Computed values

Formula; Symmetry; System; Functional; Remark; Result
monoclinic zirconium dioxide; No. 14; Nb_Zr–F_O center, charge 0, spin 1, on the O site with 3 Zr at a mean 2.09 Å, about C1 symmetry, nucleus: Zr with 7 O at 2.06 to 2.27 Å, 3.38 Å from the atom with the most spin; PBEsol on HSE06 geometries; not checked against measurements; quadrupole interaction constant eQV_zz/h for zirconium-91 -23.0 MHz
a-In-Ga-O (cation ratio In:Ga = 1:2); -; Ga atom (bonded to 4 O at 1.78 to 1.90 Å), defect-free, quenched sample 3; r2SCAN; "such values missed their lab check; a learned potential made the glass"; "⁷¹Ga NMR quadrupolar coupling parameter C_Q -27.8 MHz; asymmetry η_Q of the quadrupole coupling tensor 0.31"
a-In-Ga-O (cation ratio In:Ga = 1:1); -; "In atom (neighbours O at 2.11, 2.11, 2.13, 2.17, 2.27 and 2.37 Å; nearest metal In at 3.16 Å; 4.71 Å from the defect) at an O vacancy holding one H (charge 0; as H on metal; the missing O was bonded to 2 In and 1 Ga; nearest metals Ga at 2.0 Å, In at 2.0 Å, In at 2.1 Å, In at 3.7 Å and Ga at 3.7 Å)"; r2SCAN; "a learned potential made the glass; it may ionize in a larger cell; this form is never the stable one in HSE06"; "s-orbital spin population in the atom's PAW sphere 0.006 electrons; p spin population ρ_p inside the atom's PAW sphere 0.001 electrons; d component of the site-projected spin magnetisation (PAW sphere) 0.001 electrons"
Al(N(CH3)2)2F* → Al(N(CH3)2)2* + F* on the Al-terminated D0₂₃ ZrAl3(110) surface; -; -; harmonic transition-state theory on optB88-vdW//rev-vdW-DF2; the same calculation in rev-vdW-DF2 missed its lab check on barriers; "log₁₀ of the forward rate constant k_f (s⁻¹) at 200 °C 7.1; log₁₀ of the forward rate constant k_f (s⁻¹) at 300 °C 8.2; log₁₀ of the forward rate constant k_f (s⁻¹) at 400 °C 8.9; log10 of the site-normalized backward rate constant in s⁻¹ at unit coverages, 300 °C 10.7; log10 of the reactive sticking coefficient at 300 °C 0.0"
W2C (ditungsten carbide); No. 162; vacancy-mediated migration of tin, on W's site, paired with a vacancy of W; optB86b-vdW on r2SCAN geometries; the same calculation in r2SCAN missed its lab check; E_a for diffusion at constant c_v 2.29 eV
reaction Ru(CO)4* → Ru(CO)3* + CO* on Ru/Si-terminated CsCl-type RuSi(110) precovered with 6.2 CH3 per nm²; -; 0.97 nm² cell; harmonic transition-state theory on r2SCAN+rVV10//rev-vdW-DF2; "the same calculation in rev-vdW-DF2 missed its lab check on clean surfaces' barriers; the surface itself rearranges; the layer rearranges into a higher form than its reference, and a lower one may exist; no saddle, as the path falls straight to the products; may be too fast, as any rise to the separated fragments isn't counted"; log10(reaction probability per collision from the gas) at 300 °C, site blocking by the layer ignored 0.0
amorphous In-Ga-Zn oxide (In:Ga:Zn = 1:4:1); -; "O atom (of a hydroxyl; neighbours Ga at 1.93 Å (which has 5 O), In at 2.30 Å (6 O); H at 0.967 Å; 0.97 Å from the defect) at interstitial H (charge +1; as a hydroxyl; nearest metals Ga at 2.4 Å, In at 2.8 Å, Ga at 2.8 Å, Ga at 3.0 Å and In at 3.1 Å)"; r2SCAN with a full core hole; "such values missed their lab check; a learned potential made the glass"; "defect-induced shift of the same atom's O K-edge onset 1.88 eV; O K-edge NEXAFS centroid shift referenced to the same atom without the defect 1.11 eV"
Zr(NEtMe)4 adsorbed on bare Pd(111); -; coverage 0.61 per nm², intact; r2SCAN+rVV10; -; "adsorbate net charge from Bader analysis 0.48 e; adsorption-induced work function change -1.56 eV"